Calculated properties

[DFT (PBEsol)] V2Nb2CN (P3m1): DOS within ~0.2 eV of EF = 0.468 states/eV per atom
[PBEsol+SOC] YIrAl (P6̄2m): DOS within ~0.2 eV of EF = 0.663 states/eV per atom
[r2SCAN meta-GGA] Ta₅Ru (Cmmm), +4.5% shear strain between [010] and [100]: DOS within ~0.2 eV of EF = 0.713 states/eV per atom, E(ε) − E(0) = 6.956 meV per atom, tangential stress = 3.189 GPa
[rSCAN] HfRu₂Cu (P4/mmm), at 12 GPa: DOS within ~0.2 eV of EF = 1.007 states/eV per atom
[WC] Fe₅Sn (P3̄m1): DOS within ~0.2 eV of EF = 0.821 states/eV per atom, spin polarization near EF = -21.91 %, maximum site-projected spin moment = 2.405 μB
[r2SCAN meta-GGA] InGa₂Se₄ (P4̄2m), -1.2% biaxial strain in the (100) plane: DOS within ~0.2 eV of EF = 0.324 states/eV per atom
[r²SCAN+rVV10] In₂AlP₃ (C2/m), +2.25% biaxial strain in the (001) plane: DOS within ~0.2 eV of EF = 0.302 states/eV per atom, E(ε) − E(0) = 6.305 meV per atom, mean biaxial stress (tension positive) = 2.332 GPa
[r2SCAN meta-GGA] Pd₆BiAs (R3̄m), -0.75% uniaxial strain along [0001]: DOS within ~0.2 eV of EF = 0.593 states/eV per atom, E(ε) − E(0) = 0.467 meV per atom, uniaxial stress (tension positive) = -1.314 GPa
[HSE06 hybrid DFT] Sc₆ZrTiO₂ (Cm), on the lattice of Sc6HfZrO2: DOS within ~0.2 eV of EF = 0.697 states/eV per atom
[DFT-LDA] Ta₃Os (Pm3̄n): DOS within ~0.2 eV of EF = 0.594 states/eV per atom
[PBEsol+SOC] Ta5VCoSb (Pmm2): DOS within ~0.2 eV of EF = 1.184 states/eV per atom, maximum site-projected spin moment = 0.715 μB, largest orbital moment magnitude on any atom = 0.081 μB
[r2SCAN meta-GGA] Fe₃Ni₂ (P4/mmm): DOS within ~0.2 eV of EF = 0.680 states/eV per atom, spin polarization near EF = -57.59 %, maximum site-projected spin moment = 2.958 μB, orbital magnetic moment μL of the most magnetic species = 0.052 μB; vs measured: Fe0.6Ni0.4 (alloy, Fm-3m): ordered moment 2.44 μB (polycrystal, for Fe, 298 K, disordered, neutron scattering)
[TM] WAl₅ (R32): DOS within ~0.2 eV of EF = 0.262 states/eV per atom
[r2SCAN meta-GGA] RuIr₆Ni (P4/mmm): DOS within ~0.2 eV of EF = 0.982 states/eV per atom, G_Hill = 212.0 GPa, isotropic Young's modulus in the Voigt–Reuss–Hill (VRH) scheme = 529.5 GPa, single-crystal elastic constant C11 = 577.1 GPa, single-crystal elastic constant C12 = 241.7 GPa, single-crystal elastic constant C13 = 238.1 GPa
[HSE06 hybrid DFT] Mo₃Pt₂Cu₃ (R32): DOS within ~0.2 eV of EF = 0.356 states/eV per atom
[LDA (VWN)] AuAg₂ (Immm): DOS within ~0.2 eV of EF = 0.259 states/eV per atom, average electron speed at the Fermi level = 11.89 10⁵ m/s
[optB88-vdW] V₂Cu (Fmmm), +0.8% biaxial strain in the (001) plane: DOS within ~0.2 eV of EF = 0.847 states/eV per atom, average electron speed at the Fermi level = 3.345 10⁵ m/s
[r²SCAN+rVV10] Cu₆InGe (P4/mmm): DOS within ~0.2 eV of EF = 0.281 states/eV per atom
[r²SCAN+rVV10] NiSnBi (R-3m): DOS within ~0.2 eV of EF = 0.331 states/eV per atom
[r²SCAN+SOC] C15 NpRu₂ (remark: doubtful): DOS within ~0.2 eV of EF = 1.309 states/eV per atom, maximum site-projected spin moment = 3.357 μB, largest orbital moment magnitude on any atom = 1.490 μB
[GFN1-xTB (tight binding)] GeSi₇C₂ (Imm2), +0.75% shear strain between [010] and [001]: DOS within ~0.2 eV of EF = 0.064 states/eV per atom
[HISS] lutetium monotelluride (P6̄m2), on the lattice of HfTe: DOS within ~0.2 eV of EF = 0.735 states/eV per atom, average electron speed at the Fermi level = 4.918 10⁵ m/s
[MS-B86bl] MnCo₃Pt₂Ni₂ (P4̄m2), at 4 GPa: DOS within ~0.2 eV of EF = 0.525 states/eV per atom, spin polarization near EF = -34.11 %, maximum site-projected spin moment = 3.622 μB
[MS1] Ti₄NbCu₃ (P4/mmm): DOS within ~0.2 eV of EF = 0.967 states/eV per atom, spin polarization near EF = 4.45 %, maximum site-projected spin moment = 0.792 μB
[WC] CoPtAl2 (P21): DOS within ~0.2 eV of EF = 0.685 states/eV per atom, spin polarization near EF = -16.84 %, maximum site-projected spin moment = 0.468 μB
[WC] Nb₃Si₂ (P4/mbm), -1.6% biaxial strain in the (100) plane: DOS within ~0.2 eV of EF = 0.684 states/eV per atom
[HSE12] indium (I4/mmm), +2% uniaxial strain along [001]: DOS within ~0.2 eV of EF = 0.354 states/eV per atom, average electron speed at the Fermi level = 18.69 10⁵ m/s
[rev-vdW-DF2] PdNb₂Se₆ (C2/m), -1.5% biaxial strain in the (100) plane: DOS within ~0.2 eV of EF = 0.526 states/eV per atom, E(ε) − E(0) = 2.311 meV per atom, mean biaxial stress (tension positive) = -1.093 GPa
[vdW-DF3-opt1] Au5NiSb (P4/mmm), on the lattice of Au5NiAs: DOS within ~0.2 eV of EF = 0.471 states/eV per atom
[r²SCAN+rVV10] C₂GeSi (R3m), -3% biaxial strain in the (0001) plane: DOS within ~0.2 eV of EF = 0.191 states/eV per atom, E(ε) − E(0) = 30.90 meV per atom, mean biaxial stress (tension positive) = -14.56 GPa
[r2SCAN meta-GGA] CaAl₂Sb (P4/mmm): DOS within ~0.2 eV of EF = 0.422 states/eV per atom
[rSCAN] Mo₃Se₂S₂ (C2/m): DOS within ~0.2 eV of EF = 0.679 states/eV per atom